Crystal & Symmetry & Case & Functional & DOS within ~0.4 eV of EF [states/eV per atom] \\
\hline
Au3Ag2In4 & P3m1 & Ag_Au⁰ (next to 1 Ag and 7 In), simulation box of 36 atoms & DFT-LDA & 0.359 \\